First-principles data

[HSE06] orthorhombic Sr2ZnSb2 [Cmc21, orthorhombic], (100) surface plane, 9.2 Å thick film: computed minimum direct energy gap = 1.097 eV
[N12] rhombohedral ZnV2O4 [R3m, rhombohedral]: computed ε(lowest unoccupied) − ε(highest occupied) = 0.000 eV